Calculated properties

Task: estimate the r2SCAN on r2SCAN+rVV10 geometries result for a surface Al atom (bonded to 6 Ni and 2 Al, and to Cl of the adsorbate; 0.2 Å above the adsorbate-free surface's top heavy atom; one of 2 alike) beside intact adsorbed InCl3 on clean NiAl(110) slab (coverage 1.08 per nm²).
Answer: ground-state QTAIM charge of Al 1.76 e and Al Bader charge (core-hole state, incl. hole charge) 0.37 e

Q: What does DD-PBE0 give for one N atom replacing one O atom in a-InGaZnO₄ (at an O site originally bonded to Ga at 1.82 Å, In at 2.10 Å, In at 2.11 Å) (remark: a learned potential made the glass; not checked against measurements, and a related check on crystals missed; a single hole may be bound too weakly; one site in one model)?
A: The (+1/0) defect level below the bottom of the conduction band is 1.79 eV, the (0/-1) defect level below the bottom of the conduction band is 0.56 eV, the (+1/0) defect level above the top of the valence band is 1.51 eV and the (0/-1) defect level above the top of the valence band is 2.74 eV.